{"compound": "beta-silicon nitride", "system": "C–C complex (CN–CSi), charge 0, spin 1/2, on the N site with 3 Si at a mean 1.73 Å, about Cs symmetry, nucleus: N with 3 Si at 1.73 to 1.74 Å, 2.93 Å from the atom with the most spin, mean of 2 alike", "method": "r²SCAN on HSE06 geometries", "remark": "in a test radical the isotropic part was over 25% off the all-electron value", "a_iso(¹⁴N) [MHz]": 1.92, "¹⁴N dipolar HFCC A_dip (A∥ = A_iso + 2A_dip) [MHz]": 0.79}
{"compound": "gallium nitride (GaN)", "system": "B–vacancy complex (BGa–VGa), charge -1, spin 1, about C1 symmetry, nucleus: N with 3 Ga at 1.92 to 1.93 Å, 3.63 Å from the atom with the most spin", "method": "DFT-HSE06", "a_iso(¹⁴N) [MHz]": 18.6, "¹⁴N dipolar HFCC A_dip (A∥ = A_iso + 2A_dip) [MHz]": 19.1, "CQ(¹⁴N) [MHz]": 4.07, "electric field gradient asymmetry parameter": 0.02, "spin density integrated over the atom's Voronoi cell [electrons]": 0.840, "s-orbital spin population in the atom's PAW sphere [electrons]": 0.024}